Computed values

r²SCAN run on LaAu4In (space group F-43m, No. 216) finished: cell volume per atom = 21 Å^3/atom
r²SCAN+rVV10 run on NaLiCu2I4 (space group I-42m, No. 121) finished: E above hull = 78 meV per atom, E_coh = 2.83 eV atom⁻¹, crystallographic density Dx = 4.40 g/cc, formation energy per atom including spin-orbit coupling = -0.713 eV atom⁻¹